First-principles data

| crystal | case | theory | remark | elastic stiffness constant C44 [GPa] | elastic stiffness constant C55 [GPa] | elastic stiffness constant C66 [GPa] |
|---|---|---|---|---|---|---|
| polar Pca2₁ HfO2 containing In on 6.25% of cation sites together with compensating O-site vacancies on 1.56% of O sites | zero stress, single Hf30In2O63 SQS, single domain, axis 1 ∥ long axis, axis 3 ∥ P (fluorite reference) | r2SCAN+rVV10 | not checked against measurements | 92 | 89 | 125 |